DFT results

When interstitial F at the Σ5 (310)[001] symmetric tilt grain boundary in CsCl-type RuAl (most stable site, one solute atom per 0.84 nm²) is calculated with r²SCAN, the shortest F-Al distance from the solute is 1.72 angstrom, the q_Bader of the F solute is -1.02 e and the Voronoi volume of the F solute is 12.5 Å³.